HSE06 hybrid DFT run on PdGeSbO6 (C2/c) finished: calculated direct gap E_g^dir = 1.70 eV
HSE06 hybrid DFT run on Ca6N3HCl2 (P-3m1) finished: calculated direct gap E_g^dir = 3.28 eV, calculated E_g (with SOC) = 3.28 eV
HSE06 hybrid DFT run on n = 3 Ruddlesden-Popper Ca4Ti3O10 finished: calculated direct gap E_g^dir = 4.04 eV, calculated E_g (with SOC) = 4.03 eV
HSE06 hybrid DFT run on Ac4PdO7 (C2/m) finished: calculated direct gap E_g^dir = 2.24 eV, calculated E_g (with SOC) = 1.90 eV, calculated minimum direct band gap with spin-orbit coupling = 2.18 eV
HSE06 hybrid DFT run on NiCo2SiO4 (Cm) finished: calculated direct gap E_g^dir = 2.33 eV
HSE06 hybrid DFT run on Co2Se2ICl (Pmm2) finished: calculated direct gap E_g^dir = 0.49 eV
HSE06 hybrid DFT run on OsGa3 (P42/mnm) finished: calculated direct gap E_g^dir = 1.48 eV, calculated E_g (with SOC) = 1.14 eV, calculated minimum direct band gap with spin-orbit coupling = 1.45 eV
HSE06 hybrid DFT run on SrSn4Te6 (P1) finished: calculated direct gap E_g^dir = 0.79 eV, calculated E_g (with SOC) = 0.32 eV, calculated minimum direct band gap with spin-orbit coupling = 0.70 eV
HSE06 hybrid DFT run on Cs2KCrBr6 (Fm-3m) finished: calculated direct gap E_g^dir = 3.22 eV
r2SCAN meta-GGA run on CuSc2InS4 (Cmcm) finished: calculated direct gap E_g^dir = 0.53 eV
HSE06 hybrid DFT run on barium diselenide (I41/amd) finished: calculated direct gap E_g^dir = 2.10 eV, calculated E_g (with SOC) = 1.53 eV
HSE06 hybrid DFT run on KCuTe (P63/mmc) finished: calculated direct gap E_g^dir = 1.75 eV, calculated E_g (with SOC) = 1.56 eV, calculated minimum direct band gap with spin-orbit coupling = 1.56 eV